Computed values

We ran hybrid DFT (HSE06) on an O vacancy (charge +1; the missing O was bonded to 1 Ga and 2 Zn; nearest metals Ga at 1.8 Å, Zn at 1.9 Å, Zn at 2.2 Å, Zn at 3.2 Å and Zn at 3.5 Å) in low-density amorphous InGaZnO<sub>4</sub> (5.53 g/cm³) (remark: not checked against measurements; a learned potential made the glass) and found that its energy relative to the average of the states with one more and one fewer electron (positive means this form is never stable) is 0.77 eV.